[r2SCAN+rVV10] (2×2)-O_fcc/Ir(111) at θ_O = 0.25, surface Ir atom (bonded to 9 Ir, and to Cl of the adsorbate; 1.2 Å below the adsorbate-free surface's top heavy atom) beside intact adsorbed AlMeCl2, at a coverage of 0.98/nm² (remark: at best metastable, as a reacted form is lower): minimum bond distance r_min(Ir–Ir) = 2.71 Å, longest Ir–Ir bond = 2.74 Å, interatomic distance of the Ir-Cl bond (substrate to adsorbate) = 2.43 Å